crystal  symmetry  case  method  remark  result
PdTi6Sb  Pm-3, No. 200  -  DFT (PBEsol)  -  formation energy -0.42 eV atom⁻¹
Pd2NiTe2  Ibam  (010) surface, 11.3 Å film  HISS  -  density of states within about 0.2 eV of the Fermi energy 0.382 states/eV per atom
La3Rh2PtSn3  P-62m  (10-10) surface, 6.5 Å film  PBEsol+DMFT  -  highest long-lived on-site d-electron moment in the paramagnetic (PM) phase 0.021 μB; maximum equal-time d-shell moment 1.155 μB; quasiparticle mass enhancement 1/Z 1.017
YPtAuIn  F-43m  neutral Y-on-Pt antisite, 32-atom cell, from the pure elements  SCAN+rVV10  doubtful: it includes the strain energy of another functional's geometry  formation energy E_f 0.86 eV
MoTiNb2C4  I-4m2, No. 119  -  r2SCAN+D3(BJ)-ATM  -  cell volume per atom 10.7 Å³/atom
ordered Sn0.25Si0.75  P3m1, No. 156  aluminum substitutional on tin (site 2 of 2), on 1 of 8 sublattice sites  BLYP  -  density of states within about 0.4 eV of the Fermi energy 0.099 states/eV per atom
Hg3ZnTe4  I-42m  (100) surface, 12.8 Å film  hybrid DFT (HSE06)  doubtful: it includes the strain energy of another functional's geometry  surface energy γ 0.36 J/m²
BiRb3  -  (110) thin film, roughly 10 Å in thickness, outermost Rb sites occupied by Na  DFT-LDA  -  density of states within about 0.2 eV of the Fermi energy 0.556 states/eV per atom
Zn3Cd4Te7  Imm2, No. 44  -  DFT (r2SCAN)  -  unit-cell parameter a 4.491 Å; b lattice parameter 4.491 Å; lattice parameter c 44.83 Å
SrZn4Ge3  P4/mmm  -  hybrid DFT (HSE06)  -  density of states within about 0.4 eV of the Fermi energy 0.171 states/eV per atom; shear modulus (VRH average) 33.91 GPa; VRH Young's modulus 86.27 GPa; elastic stiffness c11 95.33 GPa; elastic stiffness c12 45.55 GPa; elastic stiffness c13 46.24 GPa
SnGaIrCa(010)  Cmc21, No. 36  thickness t = 10.5 Å  DFT (r2SCAN)  -  vacuum work function 2.93 eV
ordered WSe0.5Te1.5  P-3m1, No. 164  neutral tellurium interstitial, relative to the pure elements, supercell of 48 atoms  DFT (r2SCAN)  doubtful: it includes the strain energy of another functional's geometry  formation energy E_f 2.82 eV
MoTe2  P-6m2, No. 187  antimony substitutional on molybdenum (site 2 of 3), on 1 of 12 sublattice sites  hybrid DFT (HSE06)  -  calculated energy gap between occupied and unoccupied states 0.000 eV
orthorhombic CuGeO3  -  palladium substitutional on germanium, with 25% palladium  r2SCAN+rVV10  not the ground state  highest spin magnetic moment among all atomic sites 0.662 μB
ordered MoS1.25Se0.75  P3m1, No. 156  neutral selenium-on-sulfur antisite (site 1 of 5), 36-atom simulation cell  r2SCAN+D3(BJ)  -  largest displacement of a host atom 0.054 Å
AuCo8(001)  I4/mmm, No. 139  thickness t = 3.5 Å  DFT (r2SCAN)  -  surface energy γ 2.16 J/m²